Calculated properties

## Ni6Pd2Sn3Sb (space group Pmm2), +1% axial strain along [001] at fixed cross-section
r²SCAN results
mean NN distance: 2.558 angstrom
shortest bond length from Sb to its first coordination sphere: 2.617 angstrom
largest Sb–ligand distance in the first coordination shell: 2.938 angstrom

## C49 hafnium digermanide, +3% axial strain along [100] at fixed cross-section
r²SCAN results
mean NN distance: 2.695 angstrom
shortest bond length from Hf to its first coordination sphere: 2.789 angstrom
largest Hf–ligand distance in the first coordination shell: 3.165 angstrom